- monoclinic La₄Ru₂Ag₅ (P2/m): r2SCAN meta-GGA resistivity times mean free path along worst axis 33.5 ×10⁻¹⁶ Ω m²
- monoclinic Sc₂CuSi₂ (C2/m): r2SCAN meta-GGA resistivity times mean free path along worst axis 29.2 ×10⁻¹⁶ Ω m², spin polarisation of current 18 %
- tetragonal ZrNbGe (I4/mmm): r2SCAN meta-GGA resistivity times mean free path along worst axis 20.1 ×10⁻¹⁶ Ω m²
- Ba3CaAl8 (R3m): r2SCAN meta-GGA resistivity times mean free path along worst axis 18.1 ×10⁻¹⁶ Ω m²
- rhombohedral Y₂Au₄Al (R3̄m): r2SCAN meta-GGA resistivity times mean free path along worst axis 22.7 ×10⁻¹⁶ Ω m²
- CaLa4Mg (P4/mmm): r2SCAN meta-GGA resistivity times mean free path along worst axis 29.8 ×10⁻¹⁶ Ω m²
- tetragonal BaMg₉Pt₂ (I4₁/amd): r2SCAN meta-GGA resistivity times mean free path along worst axis 22.6 ×10⁻¹⁶ Ω m²
- YMg8Ni4 (I4/mmm): r2SCAN meta-GGA resistivity times mean free path along worst axis 19.3 ×10⁻¹⁶ Ω m²